Within RPBE, Ga-doped Σ13 (510)[001] symmetric tilt grain boundary in bcc Mo (solute coverage of one atom per 0.76 nm²) (remark: only its sign in r2SCAN was checked against measurements) is found to have a Rice-Wang ΔW_sep per solute, most favorable free-surface site on either side of the fracture (< 0 embrittling) of -1.17 eV. B substituting for Si at the coincidence interface of tetragonal MoSi2(110) with N-terminated WC-type TaN(0001) (one solute atom per 0.71 nm², matched at 4:9 surface cells, rotated by 0.1°, TaN strained by 2.8% and 2.5%) was studied in PBEsol (remark: the same calculation in r2SCAN missed its lab check; an idealized interface, with no sites tried inside the TaN; the fracture surfaces are metastable), where its ΔW_sep per solute atom (Rice-Wang), solute on the TaN fracture surface, negative for embrittlement equals -0.37 eV.